formula, space group, functional, result
cobalt aluminum bromide (CoAl₂Br₈), C2/m, r²SCAN+U+rVV10, electron occupation of the 3d subshell per cobalt atom 7.3; centre of gravity of the occupied Co 3d states with respect to the top of the valence band -3.42 eV; electron occupation of the 3p subshell per aluminum atom 1.6; electron occupation of the 4p subshell per bromine atom 5.4; centre of gravity of the occupied Br 4p states with respect to the top of the valence band -1.61 eV
potassium thallium plutonium chloride (KTl₂PuCl₆), P2₁/c, r²SCAN+U, electron occupation of the 5f subshell per plutonium atom 5.2; centre of gravity of the occupied Pu 5f states with respect to the top of the valence band -0.55 eV; electron occupation of the 3p subshell per chlorine atom 5.5; centre of gravity of the occupied Cl 3p states with respect to the top of the valence band -2.67 eV
Sn4Sb3, R-3m, r²SCAN+rVV10, electron occupation of the 5s subshell per tin atom 1.6; occupied Sn 5s band center relative to the Fermi level -6.75 eV; electron occupation of the 5p subshell per tin atom 2.3; occupied Sn 5p band center relative to the Fermi level -3.36 eV; electron occupation of the 5s subshell per antimony atom 1.6; occupied Sb 5s band center relative to the Fermi level -9.23 eV
sodium bromide (NaBr₁₁), P-1, r²SCAN+rVV10, electron occupation of the 4p subshell per bromine atom 5.1; centre of gravity of the occupied Br 4p states with respect to the top of the valence band -2.08 eV
barium indium vanadium oxide (Ba₂InV₃O₁₁), P2₁/c, r²SCAN, electron occupation of the 5p subshell per barium atom 5.9; centre of gravity of the occupied Ba 5p states with respect to the top of the valence band -9.80 eV; electron occupation of the 5s subshell per indium atom 0.5; centre of gravity of the occupied In 5s states with respect to the top of the valence band -4.86 eV; electron occupation of the 5p subshell per indium atom 0.7; centre of gravity of the occupied In 5p states with respect to the top of the valence band -3.12 eV
intermetallic MnRu₆Ga₅, Cmmm, r²SCAN, electron occupation of the 3d subshell per manganese atom 5.5; occupied Mn 3d band center relative to the Fermi level -2.74 eV; electron occupation of the 4d subshell per ruthenium atom 7.5; occupied Ru 4d band center relative to the Fermi level -2.21 eV; electron occupation of the 4s subshell per gallium atom 1.0; occupied Ga 4s band center relative to the Fermi level -7.45 eV
tantalum tetraiodide (TaI₄), C2/m, r²SCAN+rVV10, electron occupation of the 5d subshell per tantalum atom 3.8; centre of gravity of the occupied Ta 5d states with respect to the top of the valence band -2.72 eV; electron occupation of the 5p subshell per iodine atom 5.1; centre of gravity of the occupied I 5p states with respect to the top of the valence band -2.53 eV
Mg2NiGa2, C2/m, r²SCAN, electron occupation of the 3d subshell per nickel atom 9.0; occupied Ni 3d band center relative to the Fermi level -1.92 eV; electron occupation of the 4s subshell per gallium atom 1.4; occupied Ga 4s band center relative to the Fermi level -6.50 eV; electron occupation of the 4p subshell per gallium atom 2.9; occupied Ga 4p band center relative to the Fermi level -2.92 eV
Zn₂GaPN₄, I-4, r²SCAN, electron occupation of the 3p subshell per phosphorus atom 1.2; centre of gravity of the occupied P 3p states with respect to the top of the valence band -5.73 eV; electron occupation of the 2p subshell per nitrogen atom 4.5; centre of gravity of the occupied N 2p states with respect to the top of the valence band -3.41 eV
Ba2Ir3PdSb4, P-4m2, r²SCAN, electron occupation of the 5p subshell per barium atom 6.0; occupied Ba 5p band center relative to the Fermi level -13.26 eV; electron occupation of the 5d subshell per iridium atom 8.3; occupied Ir 5d band center relative to the Fermi level -2.50 eV; electron occupation of the 4d subshell per palladium atom 9.4; occupied Pd 4d band center relative to the Fermi level -3.20 eV
Li₂NiPdCd₂In₂, P-4m2, r²SCAN, electron occupation of the 3d subshell per nickel atom 9.0; occupied Ni 3d band center relative to the Fermi level -1.50 eV; electron occupation of the 4d subshell per palladium atom 9.5; occupied Pd 4d band center relative to the Fermi level -3.16 eV; electron occupation of the 4d subshell per cadmium atom 10; occupied Cd 4d band center relative to the Fermi level -9.19 eV
copper aluminum titanium sulfide (CuAlTiS₄), Imma, r²SCAN, electron occupation of the 3d subshell per copper atom 9.7; occupied Cu 3d band center relative to the Fermi level -2.06 eV; electron occupation of the 3p subshell per aluminum atom 1.7; electron occupation of the 3d subshell per titanium atom 2.5; occupied Ti 3d band center relative to the Fermi level -3.40 eV; electron occupation of the 3p subshell per sulfur atom 4.7